Simulation summary

At the r²SCAN+rVV10 level, the reaction Mo(MeCp)(CO)2(NO) → Mo(MeCp)(CO)(NO)* + CO (Mo(MeCp)(CO)2(NO) = dicarbonyl(methylcyclopentadienyl)(nitrosyl)molybdenum) on a-TiO2 with an OH site density of 4.1 sites/nm² (1.46 nm² cell) (remark: this method missed its lab check on barriers; one patch of a glass that a learned potential made) shows an activation energy E_a referenced to the adsorbed state of 1.35 eV and an E_TS relative to the separated reactants of 0.34 eV.

At the r2SCAN level, an O atom (bonded to 2 Ga and 1 Zn; 3.30 Å from the defect) at an O vacancy (charge +2; the missing O was bonded to 1 Ga and 3 Zn; nearest metals Zn at 2.1 Å, Ga at 2.3 Å, Zn at 2.5 Å, Zn at 2.6 Å and Zn at 3.1 Å) in amorphous In-Ga-Zn oxide (In:Ga:Zn = 1:3:6) (remark: such values missed their lab check; a learned potential made the glass; includes a lasting rearrangement of the glass) shows a ¹⁷O quadrupole coupling constant (C_Q) of 4.23 MHz and an asymmetry parameter η of the electric field gradient tensor of 0.19.

According to r²SCAN+rVV10//rev-vdW-DF2, CHNH2 adsorbed on the Al/Ni-terminated NiAl(110) surface (remark: the same calculation in rev-vdW-DF2 missed its lab check) has a formation energy E_f with respect to gaseous CH4, NH3 and H2 of 1.50 eV.

At the r²SCAN+rVV10 level, the etch step (*Ge)SiH2F + H(g) → *Ge• + SiH3F(g) (H• breaking the last Si-Ge back bond, from the Si side) on Ge(111), with one H on each top Ge atom (1.25 nm² cell) shows an outward dipole difference per cell, μ_final − μ_initial, between the surfaces after and before the step, with any gaseous product desorbed of 0.04 e Å.